Calculated properties

amorphous InGaZnO4 with 6.9 OH per nm², surface O atom (bonded to 2 H and In; donating an H bond to Cl, donating an H bond to O; 0.3 Å above the adsorbate-free surface's top heavy atom) beside intact adsorbed ZrCl4, coverage 0.86 per nm² by r2SCAN ΔSCF on r2SCAN+rVV10 geometries (remark: its lab check passed, but had no case like this; one small patch, and a learned potential made the glass; the surface is metastable, as it has a lower form; a bond of the surface opens) → O 1s XPS peak position on a binding-energy scale zeroed at the adsorbate-free surface's vacuum level and calibrated with one measured line 537.76 eV, XPS chemical shift of O 1s from the substrate component 3.21 eV, O 1s BE shift from the substrate line (initial-state part only) 1.48 eV, final-state contribution to the O 1s core-level shift relative to the substrate peak 1.73 eV
(101) face of alpha-cristobalite SiO2 carrying 4.9 hydroxyls per square nanometre as single silanols, O atom (in ClH2OSi; bonded to H and Si; accepting an H bond from O, donating an H bond to O) of the adsorbed product of the step O-SiHCl2* + H2O → O-SiHCl(OH)* + HCl (earlier: SiHCl3 binds at O-H and loses Cl as HCl), surface coverage 0.61 nm⁻² by PBEsol ΔSCF on r2SCAN+rVV10 geometries (remark: its lab check passed, but had no case like this; the product may have lower forms) → O 1s XPS peak position on a binding-energy scale zeroed at the adsorbate-free surface's vacuum level and calibrated with one measured line 538.44 eV, XPS chemical shift of O 1s from the substrate component 0.49 eV
metal-insulator-metal stack (monoclinic HfO2(001), TaC(001) electrodes), O atom (bonded to 3 Hf at 2.04 to 2.14 Å; 4.7 Å into the monoclinic HfO2(001) from the electrode's outer plane) in a stack by PBEsol ΔSCF on r2SCAN geometries (remark: atoms' shifts narrowly missed their lab check; one small model of the interface; the oxide's binding energies are probably too high) → oxygen 1s photoelectron binding energy Eb below the Fermi level, calibrated to one experimental reference line 531.54 eV
bare (111)-oriented iridium surface, O atom (bonded to H and C) of intact adsorbed acetic acid, surface coverage 0.98 nm⁻² by PBEsol ΔSCF on r2SCAN+rVV10 geometries → binding energy of the O 1s photoemission line (zero at the Fermi level, calibrated using one measured line) 533.03 eV
hydroxylated α-Al2O3(0001), with 15.3 bridging OH per nm², surface O atom (bonded to 2 Al, and to Al of the adsorbate; level with the adsorbate-free surface's top heavy atom; one of 3 alike) beside the adsorbed product of the step O-H* + (O)2AlCl* → (O)3Al* + HCl (earlier: AlCl3 monomer binds at O-H and loses Cl as HCl, then the grafted group loses Cl as HCl to another O-H), coverage 0.73 per nm² by HSE06 ΔSCF on r2SCAN+rVV10 geometries (remark: its lab check passed, but had no case like this; the product may have lower forms) → O 1s XPS peak position on a binding-energy scale zeroed at the adsorbate-free surface's vacuum level and calibrated with one measured line 533.92 eV, XPS chemical shift of O 1s from the substrate component -0.23 eV
amorphous HfO2 with 6.7 OH groups/nm², surface O atom (bonded to Hf, and to Mo of the adsorbate; 0.8 Å below the adsorbate-free surface's top heavy atom) beside intact adsorbed MoF6, surface coverage 0.84 nm⁻² by HSE06 ΔSCF on r2SCAN+rVV10 geometries (remark: its lab check passed, but had no case like this; one small patch, and a learned potential made the glass; partly dissociated, with a bond stretched by over 18%; a bond of the surface opens; less sure, as electrons probably drifted into a level that the hole pulls down) → O 1s XPS peak position on a binding-energy scale zeroed at the adsorbate-free surface's vacuum level and calibrated with one measured line 536.35 eV, XPS chemical shift of O 1s from the substrate component 2.00 eV
fluorinated anatase TiO2(001), with 4.7 terminal F per nm², surface O atom (bonded to 3 Ti; 3.4 Å below the surface's top heavy atom; one of 6 alike) by HSE06 ΔSCF on r2SCAN+rVV10 geometries (remark: its lab check passed, but had no case like this; the real surface's full reconstruction is left out) → O 1s CEBE (vs. vacuum, calibrated to one measured line) 536.69 eV
bare MgO(100), surface O atom (bonded to 5 Mg, and to Si of the adsorbate; 0.2 Å above the adsorbate-free surface's top heavy atom) beside intact adsorbed SiH3(NiPr2), coverage 0.71 per nm² by PBEsol ΔSCF on r2SCAN+rVV10 geometries (remark: its lab check passed, but had no case like this) → O 1s XPS peak position on a binding-energy scale zeroed at the adsorbate-free surface's vacuum level and calibrated with one measured line 535.32 eV, XPS chemical shift of O 1s from the substrate component 1.28 eV
gaseous sulfuryl chloride (SO2Cl2), O atom (bonded to S; one of 2 alike), free molecule by PBEsol ΔSCF on r2SCAN+rVV10 geometries → O 1s CEBE (vs. vacuum, calibrated to one measured line) 539.55 eV, ΔBE(O 1s) vs. gas-phase H2O (reference O bonded to 2 H) -0.35 eV
bare (111)-oriented copper surface, O atom (in C4FeO4; bonded to C; one of 4 alike) of reacted Fe(CO)5 (split into C4FeO4 (on Cu) and CO (on Cu)), surface coverage 1.14 nm⁻² by r2SCAN ΔSCF on r2SCAN+rVV10 geometries (remark: its lab check passed, but had no case like this; other products may be lower) → binding energy of the O 1s photoemission line (zero at the Fermi level, calibrated using one measured line) 531.63 eV
Al2O3/cation-terminated In0.5Ga0.5As(001), mean line of the regular O atoms inside the amorphous Al2O3 in a stack by HSE06 ΔSCF (remark: one small model of the interface; the alloy is an ordered stand-in) → O 1s binding energy relative to the In0.5Ga0.5As VBM, calibrated to one measured peak 530.66 eV
hydroxylated wurtzite ZnO(0001) with a bridging OH density of 5.6 × 10¹⁴ cm⁻², surface O atom (bonded to H and Zn, and to Zn of the adsorbate; 0.6 Å above the adsorbate-free surface's top heavy atom) beside the adsorbed product of the step O-ZnEt* + O3 → O-Zn(OOOEt)* (earlier: ZnEt2 binds at O-H and loses Et as C2H6), surface coverage 0.92 nm⁻² by HSE06 ΔSCF on r2SCAN+rVV10 geometries (remark: its lab check passed, but had no case like this; the slab has an unscreened polarization field; the slab's own field lowers the top's lines by roughly 0.2 eV against the substrate's; the product may have lower forms) → O 1s XPS peak position on a binding-energy scale zeroed at the adsorbate-free surface's vacuum level and calibrated with one measured line 534.93 eV, XPS chemical shift of O 1s from the substrate component 1.82 eV
amorphous HfO2 between TiN(001) electrodes with 5.2 more O per nm², added O atom (bonded to 2 Hf at 1.88 to 1.95 Å with an angle of 137°; 4.3 Å into the amorphous HfO2 from the electrode's outer plane) at interstitial O (4.3 Å into the amorphous HfO2 from the electrode's outer plane) in a stack by PBEsol ΔSCF on r2SCAN geometries (remark: atoms' shifts narrowly missed their lab check; one small model of the interface; the stack has a lower, rebuilt form; includes a wider rearrangement of the stack; atoms move off their sites; the oxide's binding energies are probably too high) → oxygen 1s photoelectron binding energy Eb below the Fermi level, calibrated to one experimental reference line 529.71 eV
unpassivated silicon (100) in the p(2×2) tilted-dimer structure, O atom (in C6H15O3Si; bonded to C and Si; one of 2 alike) of reacted Si(OEt)4 (split into C6H15O3Si (on Si) and C2H5O (on Si)), surface coverage 0.85 nm⁻² by PBEsol ΔSCF on r2SCAN+rVV10 geometries (remark: its lab check passed, but had no case like this; other products may be lower) → O 1s XPS peak position on a binding-energy scale zeroed at the adsorbate-free surface's vacuum level and calibrated with one measured line 537.82 eV
clean NiSi(010) (Pnma setting, b the shortest axis), O atom (bonded to H and C, and to Si of the surface; donating an H bond to O) of intact adsorbed hexafluoroacetylacetone (enol), surface coverage 0.89 nm⁻² by RPBE ΔSCF on r2SCAN+rVV10 geometries (remark: its lab check passed, but had no case like this; the thin slab distorts; the surface is metastable, as it has a lower form) → binding energy of the O 1s photoemission line (zero at the Fermi level, calibrated using one measured line) 533.62 eV
(-111)-oriented monoclinic ZrO2 after surface hydroxylation (4.5 × 10¹⁴ OH/cm² in bridging sites), surface O atom (bonded to 3 Zr; 1.8 Å below the surface's top heavy atom; one of 3 alike) by HSE06 ΔSCF on r2SCAN+rVV10 geometries (remark: its lab check passed, but had no case like this) → O 1s CEBE (vs. vacuum, calibrated to one measured line) 534.33 eV, XPS chemical shift of O 1s from the substrate component -0.31 eV
0.25 ML O(hcp)/Ru(0001)-(2×2), O atom (in C9H9O3Ru; bonded to C, and to Ru of the surface; one of 2 alike) of the adsorbed product of the step Ru(dmbd)(CO)3 → C9H9O3Ru* + H* (Ru(dmbd)(CO)3 dissociates at a C-H bond of one of the diene's methyls; dmbd = 2,3-dimethylbutadiene), surface coverage 0.99 nm⁻² by PBEsol ΔSCF on r2SCAN+rVV10 geometries (remark: its lab check passed, but had no case like this; the product may have lower forms) → binding energy of the O 1s photoemission line (zero at the Fermi level, calibrated using one measured line) 531.14 eV
bare (111) surface of cubic bixbyite In2O3 by PBEsol ΔSCF on r2SCAN+rVV10 geometries → interior O 1s XPS peak position (ca. 4 Å deep) on a vacuum-referenced binding-energy scale calibrated with one measured line 535.11 eV
monoclinic HfO2(001) between Ti3AlC(001) electrodes, O atom (bonded to 4 Hf at 2.06 to 2.33 Å; 3.9 Å into the monoclinic HfO2(001) from the electrode's outer plane) in a stack by r2SCAN ΔSCF (remark: atoms' shifts narrowly missed their lab check; one small model of the interface; the stack's own moments are left out; the oxide's binding energies are probably too high) → oxygen 1s photoelectron binding energy Eb below the Fermi level, calibrated to one experimental reference line 531.88 eV
(110) silicon with HfO2 over an interlayer of SiO2, mean line of the regular O atoms inside the amorphous SiO2 on the channel's upper face in a stack by r2SCAN ΔSCF on HSE06 geometries (remark: one small model of the interface) → binding energy of the oxygen 1s core level with respect to the top of the silicon valence band, calibrated on one measured line 532.19 eV
gaseous thionyl chloride (SOCl2), O atom (bonded to S), free molecule by RPBE ΔSCF on r2SCAN+rVV10 geometries → O 1s CEBE (vs. vacuum, calibrated to one measured line) 539.01 eV, ΔBE(O 1s) vs. gas-phase H2O (reference O bonded to 2 H) -0.89 eV
gaseous isopropoxodimethylgallium (GaMe2(OiPr)), O atom (bonded to C and Ga), free molecule by RPBE ΔSCF on r2SCAN+rVV10 geometries (remark: its lab check passed, but lacked some of these elements) → O 1s CEBE (vs. vacuum, calibrated to one measured line) 536.37 eV, ΔBE(O 1s) vs. gas-phase H2O (reference O bonded to 2 H) -3.53 eV
bare Al(111), O atom (bonded to C, and to Al of the surface; accepting an H bond from O) of intact adsorbed acetylacetone (enol), coverage 0.91 per nm² by r2SCAN ΔSCF on r2SCAN+rVV10 geometries (remark: its lab check passed, but had no case like this) → binding energy of the O 1s photoemission line (zero at the Fermi level, calibrated using one measured line) 531.42 eV
bare (10-10) face of AlN, O atom (bonded to C, and to Al of the surface) of intact adsorbed HCOOH, surface coverage 1.08 nm⁻² by HSE06 ΔSCF on r2SCAN+rVV10 geometries (remark: its lab check passed, but had no case like this; at best metastable, as a reacted form is lower) → O 1s XPS peak position on a binding-energy scale zeroed at the adsorbate-free surface's vacuum level and calibrated with one measured line 535.37 eV